| compound | space group | functional | result |
|---|---|---|---|
| BaCa3Te4 | Cmmm, No. 65 | SevenNet-l3i5+D3(BJ) (machine-learned potential) | shear modulus (Hill average) 18.36 GPa; Young's modulus (Hill average) 47.63 GPa; Poisson's ratio (Hill average) 0.297; longitudinal speed of sound in a polycrystal 3.689 km/s; transverse speed of sound in a polycrystal 1.981 km/s; elastic Debye temperature 203.1 K |
| TaNb3As4 | C2 | DFT (PBEsol) | shear modulus (Hill average) 99.01 GPa; Young's modulus (Hill average) 251.1 GPa; highest zone-centre vibration of the computed cell 298.8 cm⁻¹; energy of mixing from TaAs and NbAs in the I41md structure -1.445 meV/atom; Poisson's ratio (Hill average) 0.268; longitudinal speed of sound in a polycrystal 5.826 km/s |
| Zn4TeSe3 | Pm-3m, No. 221 | PET-OMat-S (machine-learned potential) | shear modulus (Hill average) 28.05 GPa; Young's modulus (Hill average) 71.37 GPa; elastic constant C11 97.26 GPa; elastic constant C12 29.69 GPa; elastic constant C44 24.76 GPa; Poisson's ratio (Hill average) 0.272 |
| CdHg2Zn2Se5 | R3m | Stillinger-Weber (force field) | shear modulus (Hill average) 24.31 GPa; Young's modulus (Hill average) 64.00 GPa; elastic constant C11 100.8 GPa; elastic constant C12 44.00 GPa; elastic constant C13 36.72 GPa; elastic constant C33 88.02 GPa |
| Zr2AgAl2 | P4/mbm | PET-OMat-S (machine-learned potential) | shear modulus (Hill average) 69.15 GPa; Young's modulus (Hill average) 168.7 GPa; elastic constant C11 174.5 GPa; elastic constant C12 59.19 GPa; elastic constant C13 71.36 GPa; elastic constant C33 150.0 GPa |
| Ga2In2TeS3Se2 | P1, No. 1 | MACE-MPA-0 (machine-learned potential) | shear modulus (Hill average) 14.66 GPa; Young's modulus (Hill average) 36.42 GPa; Poisson's ratio (Hill average) 0.242; longitudinal speed of sound in a polycrystal 3.143 km/s; transverse speed of sound in a polycrystal 1.833 km/s; elastic Debye temperature 198.0 K |
| Ta4P4Te3Se | C2, No. 5 | PET-MAD-S 1.6 (machine-learned potential) | shear modulus (Hill average) 70.75 GPa; Young's modulus (Hill average) 169.0 GPa; highest zone-centre vibration of the computed cell 353.2 cm⁻¹; energy of mixing from TaPSe and TaPTe in the Immm structure 13.97 meV/atom; Poisson's ratio (Hill average) 0.195; longitudinal speed of sound in a polycrystal 4.438 km/s |
| Ba3P2O2Se6 | P-3m1, No. 164 | DFT (PBEsol) | shear modulus (Hill average) 11.86 GPa; Young's modulus (Hill average) 31.62 GPa; elastic constant C11 37.15 GPa; elastic constant C12 25.38 GPa; elastic constant C13 20.91 GPa |
| Rb2KInBr4 | P2/m, No. 10 | MACE-MPA-0 (machine-learned potential) | shear modulus (Hill average) 6.09 GPa; Young's modulus (Hill average) 15.86 GPa; Poisson's ratio (Hill average) 0.302; longitudinal speed of sound in a polycrystal 2.547 km/s; transverse speed of sound in a polycrystal 1.358 km/s; elastic Debye temperature 131.5 K |
| Zr3Rh2PdAl3 | P-62m, No. 189 | SevenNet-l3i5 (machine-learned potential) | shear modulus (Hill average) 23.37 GPa; Young's modulus (Hill average) 66.33 GPa; elastic constant C11 191.6 GPa; elastic constant C12 145.0 GPa; elastic constant C13 125.9 GPa; elastic constant C33 129.3 GPa |
| Ti3MoCN3 | R3m | PET-MAD-S 1.6 (machine-learned potential) | shear modulus (Hill average) 137.1 GPa; Young's modulus (Hill average) 350.2 GPa; elastic constant C11 432.0 GPa; elastic constant C12 164.9 GPa; elastic constant C13 184.7 GPa; elastic constant C33 424.8 GPa |
| LaGeNO2 | Imma | MACE-MPA-0+D3(BJ) (machine-learned potential) | shear modulus (Hill average) 85.14 GPa; Young's modulus (Hill average) 217.8 GPa; Poisson's ratio (Hill average) 0.279; longitudinal speed of sound in a polycrystal 6.188 km/s; transverse speed of sound in a polycrystal 3.425 km/s; elastic Debye temperature 499.2 K |
| Ta3RhPt2 | P4/mmm, No. 123 | PET-OMat-S (machine-learned potential) | shear modulus (Hill average) 97.24 GPa; Young's modulus (Hill average) 255.5 GPa; elastic constant C11 423.8 GPa; elastic constant C12 94.79 GPa; elastic constant C13 154.3 GPa; elastic constant C33 402.5 GPa |
| CdSn4Se5 | I4/m, No. 87 | r2SCAN meta-GGA | shear modulus (Hill average) 23.68 GPa; Young's modulus (Hill average) 61.08 GPa; Poisson's ratio (Hill average) 0.290; longitudinal speed of sound in a polycrystal 3.614 km/s; transverse speed of sound in a polycrystal 1.966 km/s; elastic Debye temperature 218.7 K |
| Ag3NbS4 | P-43m, No. 215 | PET-OMat-S+D3(BJ) (machine-learned potential) | shear modulus (Hill average) 12.06 GPa; Young's modulus (Hill average) 31.68 GPa; elastic constant C11 62.49 GPa; elastic constant C12 11.06 GPa; elastic constant C44 6.87 GPa; Poisson's ratio (Hill average) 0.313 |
| TiPtSi | P63mc | PET-MAD-S 1.6 (machine-learned potential) | shear modulus (Hill average) 76.50 GPa; Young's modulus (Hill average) 199.7 GPa; energy relative to the F-43m structure 40.89 meV/atom; Poisson's ratio (Hill average) 0.305; longitudinal speed of sound in a polycrystal 5.280 km/s; transverse speed of sound in a polycrystal 2.797 km/s |
| PtCuAl2 | I-4m2, No. 119 | SevenNet-l3i5 (machine-learned potential) | shear modulus (Hill average) 16.90 GPa; Young's modulus (Hill average) 48.88 GPa; elastic constant C11 195.0 GPa; elastic constant C12 160.4 GPa; elastic constant C13 116.3 GPa; elastic constant C33 202.1 GPa |
| ZrTe2 | P2_1/m, No. 11 | r2SCAN meta-GGA | shear modulus (Hill average) 24.12 GPa; Young's modulus (Hill average) 62.46 GPa; Poisson's ratio (Hill average) 0.294; longitudinal speed of sound in a polycrystal 3.585 km/s; transverse speed of sound in a polycrystal 1.935 km/s |
| Cu2ZnSiSe2Te2 | Fmm2 | DFT (PBEsol) | shear modulus (Hill average) 27.63 GPa; Young's modulus (Hill average) 72.59 GPa; highest zone-centre vibration of the computed cell 367.0 cm⁻¹; Poisson's ratio (Hill average) 0.313; longitudinal speed of sound in a polycrystal 4.244 km/s; transverse speed of sound in a polycrystal 2.212 km/s |
| Cu8Ag | I4/mmm | PET-OMat-S (machine-learned potential) | shear modulus (Hill average) 41.57 GPa; Young's modulus (Hill average) 112.9 GPa; elastic constant C11 200.2 GPa; elastic constant C12 79.18 GPa; elastic constant C13 119.5 GPa; elastic constant C33 160.5 GPa |
| GaNbO4 | Pnc2, No. 30 | PET-MAD-S 1.6 (machine-learned potential) | shear modulus (Hill average) 71.16 GPa; Young's modulus (Hill average) 190.2 GPa; energy relative to the C2/m structure 12.52 meV/atom; Poisson's ratio (Hill average) 0.336; longitudinal speed of sound in a polycrystal 6.996 km/s; transverse speed of sound in a polycrystal 3.475 km/s |
| ScBa2TaO6 | Amm2, No. 38 | r2SCAN meta-GGA | shear modulus (Hill average) 83.78 GPa; Young's modulus (Hill average) 208.2 GPa; Poisson's ratio (Hill average) 0.243; longitudinal speed of sound in a polycrystal 5.931 km/s; transverse speed of sound in a polycrystal 3.456 km/s; elastic Debye temperature 472.2 K |
| TiWRhAl3 | Amm2, No. 38 | SevenNet-0 (machine-learned potential) | shear modulus (Hill average) 29.11 GPa; Young's modulus (Hill average) 82.48 GPa; Poisson's ratio (Hill average) 0.417; longitudinal speed of sound in a polycrystal 5.191 km/s; transverse speed of sound in a polycrystal 1.963 km/s; elastic Debye temperature 267.5 K |
| CdZn2Te3 | Cc | SevenNet-l3i5+D3(BJ) (machine-learned potential) | shear modulus (Hill average) 15.65 GPa; Young's modulus (Hill average) 42.17 GPa; Poisson's ratio (Hill average) 0.348; longitudinal speed of sound in a polycrystal 3.423 km/s; transverse speed of sound in a polycrystal 1.654 km/s; elastic Debye temperature 177.6 K |
| TiTaWAl | Pmmm, No. 47 | PET-MAD-S 1.6 (machine-learned potential) | shear modulus (Hill average) 65.78 GPa; Young's modulus (Hill average) 175.1 GPa; Poisson's ratio (Hill average) 0.331; longitudinal speed of sound in a polycrystal 4.816 km/s; transverse speed of sound in a polycrystal 2.421 km/s; elastic Debye temperature 319.0 K |
| TiPt2Ge3 | Pm, No. 6 | PET-OMat-S (machine-learned potential) | shear modulus (Hill average) 36.38 GPa; Young's modulus (Hill average) 97.43 GPa; Poisson's ratio (Hill average) 0.339; longitudinal speed of sound in a polycrystal 3.781 km/s; transverse speed of sound in a polycrystal 1.865 km/s; elastic Debye temperature 240.8 K |
| AuCuIn2Te4 | I-42m, No. 121 | DFT (PBEsol) | shear modulus (Hill average) 17.89 GPa; Young's modulus (Hill average) 48.01 GPa; elastic constant C11 65.07 GPa; elastic constant C12 43.66 GPa; elastic constant C13 43.31 GPa; elastic constant C33 65.33 GPa |
| Sc2PtGa3 | P3m1, No. 156 | PET-MAD-S 1.6 (machine-learned potential) | shear modulus (Hill average) 45.62 GPa; Young's modulus (Hill average) 117.5 GPa; elastic constant C11 169.6 GPa; elastic constant C12 97.76 GPa; elastic constant C13 52.54 GPa; elastic constant C33 118.4 GPa |
| CsSnO6I | P312 | DFT (PBEsol) | shear modulus (Hill average) 21.44 GPa; Young's modulus (Hill average) 56.17 GPa; elastic constant C11 135.1 GPa; elastic constant C12 71.05 GPa; elastic constant C13 16.93 GPa |
| Sc3AlO | P63/mmc | MACE-MPA-0 (machine-learned potential) | shear modulus (Hill average) 52.85 GPa; Young's modulus (Hill average) 131.3 GPa; elastic constant C11 171.0 GPa; elastic constant C12 43.40 GPa; elastic constant C13 38.60 GPa; elastic constant C33 181.4 GPa |
| SeO2 | P2_12_12_1, No. 19 | PET-OMAD-S (machine-learned potential) | shear modulus (Hill average) 15.47 GPa; Young's modulus (Hill average) 35.76 GPa; Poisson's ratio (Hill average) 0.156; longitudinal speed of sound in a polycrystal 3.022 km/s; transverse speed of sound in a polycrystal 1.929 km/s; elastic Debye temperature 257.2 K |
| CaSn2S3 | P-3m1, No. 164 | PET-MAD-S 1.6 (machine-learned potential) | shear modulus (Hill average) 31.70 GPa; Young's modulus (Hill average) 80.65 GPa; elastic constant C11 94.93 GPa; elastic constant C12 32.32 GPa; elastic constant C13 45.80 GPa; elastic constant C33 94.11 GPa |